DFT results

At the r2SCAN+rVV10 level, a neutral Mg vacancy in Mg2CrCo3S8 (R-3m) (28-atom cell, from the pure elements) (remark: not the ground state) shows a formation energy of 4.29 eV.

According to DFT (LDA), a 2D sheet of rhombohedral Zr2PS2 (R-3m, #166) (1 ML) has a mean density of states in a window of roughly ±0.2 eV centred on E_F of 0.395 states/eV per atom.

According to SOGGA, cubic TiNbVIr (110) (F-43m, #216) (10.9 Å thick film) has a mean density of states in a window of roughly ±0.2 eV centred on E_F of 0.955 states/eV per atom.

According to HSEsol, tetragonal Mn3Ni2 (101) (P4/mmm, #123) (10.8 Å thick film) has a total magnetic moment per atom of 2.89 μ_B/atom.

At the DFT-r2SCAN level, Mg2Sc3Ag (P4/mmm) shows an elastic constant C33 of 71.89 GPa, an elastic constant C44 of 52.82 GPa, a ν (Hill average) of 0.259, an isotropic aggregate V_P of 5.382 km s⁻¹, a polycrystalline transverse sound velocity of 3.070 km s⁻¹ and a Debye temperature (elastic) of 362.3 K.

At the DFT-r2SCAN level, hexagonal YPt2Ga (11-20) (P6_3/mmc, #194) (10.8 Å thick film) shows a mean density of states in a window of roughly ±0.2 eV centred on E_F of 0.445 states/eV per atom.

According to HSEsol, a film, in (110) orientation, of MgYAuAg (approximately 7 Å thick) has a mean density of states in a window of roughly ±0.2 eV centred on E_F of 0.510 states/eV per atom.

According to r2SCAN+D3(BJ), monoclinic NbSnSe4 (C2/m, #12) has a mean density of states in a window of roughly ±0.2 eV centred on E_F of 0.411 states/eV per atom.

According to HSEsol, the (001) surface of Ta5W6Mo (Immm) (20.3 Å film) has a calculated band gap of 0.00 eV.

According to DFT-HSE06, neutral Pt on the vanadium site (site 2 of 5) in orthorhombic V12Pt3As (Pmmm, #47) (32-atom cell, chemical potentials of the pure elements) (remark: doubtful: it includes the strain energy of another functional's geometry) has a formation energy of -0.18 eV.

When As2Te3 (C2/m) is measured, the band gap is 1.0 eV (298 K). At the LC-ωPBE level, monoclinic As2Te3 shows a calculated largest gap near E_F of 4.676 eV and a calculated energy gap between occupied and unoccupied states of 4.676 eV.

According to DSH, monoclinic AlNbO4 (C2/m, #12) has a calculated largest gap near E_F of 6.651 eV and a calculated energy gap between occupied and unoccupied states of 6.651 eV.

At the BEEF-vdW level, Bi replacing Sb in orthorhombic AuSb (Pnma, #62) (sublattice concentration 1/16) (remark: doubtful: it includes the strain energy of another functional's geometry) shows a substitution energy E_sub of 0.01 eV.

According to MS-B86bl, cubic Ti4GaS8 (001) (F-43m, #216) (14.8 Å thick film) (remark: doubtful: it includes the strain energy of another functional's geometry) has a surface formation energy of 0.19 J m⁻².

According to DFT-r2SCAN, orthorhombic Ba5RhAu2 (010) (Pbam, #55) (13.4 Å thick film) has an average nearest-neighbor distance of 3.092 Å, a slab thickness between the outermost nuclei of 12.81 Å and a closest atom–atom distance of 2.948 Å.

According to DFT-r2SCAN, rhombohedral CdInPSe (R3m, #160) has a hole effective mass m_h* harmonically averaged over directions of 0.179 mₑ.